DFT results

* BiSbS3, nanosheet, +1.5% in-plane uniaxial strain perpendicular to the shortest lattice vector: DFT (r2SCAN) energy relative to the unstrained cell 1.311 meV/atom, uniaxial stress, positive in tension 1.076 N/m